First-principles data

Calculations on ordered FrAg2CuTe1.5S0.5 (Cm) with PET-MAD-S 1.6 (machine-learned potential) (remark: doubtful: it relaxed to a cell whose proportions differ from the given one's by over 8%) yield a bulk modulus of 13 GPa. Calculations on a Na atom occupying a Ge lattice site (Na_Ge) (site 2 of 3) in IrGe4 (P3_121) (substitution level 1/24) with r2SCAN+D3(BJ) yield a density of states within about 0.4 eV of the Fermi level of 0.270 states/eV per atom.